copper(I) iodide (CuI) [F4̄3m], under (111)[11̄0] shear, all other stress components relaxed by r²SCAN → relative volume change at 42% shear strain -4.2 %, relative volume change at 43.8% shear strain -4.5 %
potassium tantalate (KTaO₃) [Pm3̄m], cubic perovskite, (110)[11̄0] shear, remaining stress components relaxed by r²SCAN (remark: past the first instability in r2SCAN) → relative volume change at 21% shear strain 5.5 %, relative volume change at 24.5% shear strain 7.2 %, relative volume change at 28% shear strain 8.8 %, relative volume change at 31.5% shear strain 10.6 %, relative volume change at 35% shear strain 12.3 %, relative volume change at 38.5% shear strain 14.0 %
titanium aluminide (TiAl) [P4/mmm], L1_0 structure, (110) plane stretched equally in both in-plane directions, free to relax along its normal by r²SCAN → change in volume when biaxially strained by 0.8% 1.1 %, change in volume when biaxially strained by 2% 2.7 %, change in volume when biaxially strained by 4% 5.6 %
aluminum arsenide (AlAs) [F4̄3m], stretched along [111] with all other stress components relaxed to a constant 4 GPa hydrostatic pressure, stress and strain in excess of their hydrostatic values by r²SCAN → volume change at 15% tensile strain 9.7 %, volume change at 17.5% tensile strain 11.8 %, volume change at 20% tensile strain 14.1 %, volume change at 22.5% tensile strain 16.5 %
titanium disilicide (TiSi₂) [Fddd], C54 structure, b < a < c, uniaxial strain perpendicular to (010), in-plane lattice parameters fixed by r²SCAN (remark: past the first instability in r2SCAN) → volume change at 18% tensile strain 18.0 %, volume change at 19.4% tensile strain 19.4 %, volume change at 21% tensile strain 21.0 %, volume change at 24% tensile strain 24.0 %
molybdenum (Mo) [Im3̄m], ordered alloy formed by replacing 1 out of every 16 Mo atoms with Ge, Mo₁₅Ge cell in Pm-3m, no net charge, uniaxial-stress tension in [100], other stress components zero by r²SCAN → volume change at 15% tensile strain 4.7 %, volume change at 17.5% tensile strain 4.3 %
zirconium nitride (ZrN) [Fm3̄m], stretched along [100] with all other stress components relaxed to a constant 8 GPa hydrostatic pressure, stress and strain in excess of their hydrostatic values by r²SCAN → volume change at 1% tensile strain 0.6 %, volume change at 2.5% tensile strain 1.7 %, volume change at 5% tensile strain 3.4 %, volume change at 7.5% tensile strain 5.2 %
hafnium carbide (HfC) [Fm3̄m], under (001)[110] shear, all other stress components relaxed by r²SCAN → relative volume change at 1.4% shear strain 0.0 %, relative volume change at 3.5% shear strain 0.0 %, relative volume change at 7% shear strain 0.0 %, relative volume change at 10.5% shear strain 0.0 %, relative volume change at 14% shear strain -0.1 %, relative volume change at 17.5% shear strain 0.0 %
cobalt (Co) [P6₃/mmc], under negative hydrostatic pressure by GGA-PBEsol → engineering volume strain ε_V at a direction-averaged linear strain of 0.8% 2.4 %, engineering volume strain ε_V at a direction-averaged linear strain of 2% 6.1 %, engineering volume strain ε_V at a direction-averaged linear strain of 4% 12.5 %, engineering volume strain ε_V at a direction-averaged linear strain of 6% 19.1 %
strontium fluoride (SrF₂) [Fm3̄m], fluorite structure, uniaxial tension along [100], all other stress components relaxed by r²SCAN (remark: past the first instability in r2SCAN) → volume change at 32.5% tensile strain 22.2 %, volume change at 35% tensile strain 25.0 %, volume change at 37.5% tensile strain 28.2 %, volume change at 40% tensile strain 31.7 %, volume change at 42.5% tensile strain 35.1 %, volume change at 45% tensile strain 38.7 %
scandium trialuminide (Al₃Sc) [Pm3̄m], L1_2 structure, equibiaxial tension in the (110) plane with equal in-plane strains, free along the normal by r²SCAN → change in volume when biaxially strained by 12% 21.3 %